When the (0001) surface of BiIn2GaO5 (P-6m2) is calculated with r²SCAN, the surface energy is 0.79 J/m².
We ran r²SCAN on the (213) facet of tetragonal LiPd2Ga (I4/mmm) and found that its surface energy is 1.24 J/m².
When the (10-10) facet of trigonal MgZn4Se5 (P3m1) is calculated with r²SCAN, the surface energy is 0.40 J/m².
When the (011) facet of monoclinic CuCo3O6 (C2/m) is calculated with r²SCAN, the surface energy is 0.72 J/m².
We ran r²SCAN on the (103) facet of tetragonal BaPd2Al2 (I4/mmm) and found that its surface energy is 0.78 J/m².
We ran r2SCAN+rVV10 on the (100) facet of orthorhombic LaY3Rh3PtSbTe3 (Amm2) (remark: may be polar) and found that its surface energy is 1.20 J/m².
When the (001) facet of orthorhombic V3O7F (Pmmn) is calculated with r²SCAN, the surface energy is 0.13 J/m².
When the (012) facet of monoclinic TlInGaI3 (P21/m) is calculated with r2SCAN+rVV10, the surface energy is 0.23 J/m².
When the (001) facet of orthorhombic cadmium aluminate (Pnma) is calculated with r²SCAN, the surface energy is 1.42 J/m².
We ran r²SCAN on the (210) surface of CaCu2Ga (Pna21) and found that its surface energy is 1.08 J/m².
We ran r²SCAN on the (010) facet of monoclinic Na2CaCrRe2B6P12 (Cm) (spin polarisation off) and found that its surface energy is 1.87 J/m².
We ran r²SCAN on the (01-12) facet of rhombohedral Cr3Tc2C4 (R3m) (spin polarisation off) and found that its surface energy is 2.86 J/m².
We ran r²SCAN on the (21-1) facet of monoclinic Re4Os4Ge13 (C2/c) and found that its surface energy is 1.69 J/m².
When the (01-18) surface of BaCaCd2Sn2P4 (R3m) is calculated with r²SCAN, the surface energy is 0.43 J/m².
We ran r²SCAN on the (121) surface of ThSb2O7 (Imma) (remark: may be polar) and found that its surface energy is 1.48 J/m².
When the (110) facet of orthorhombic cadmium diphosphide is calculated with r²SCAN, the surface energy is 0.61 J/m².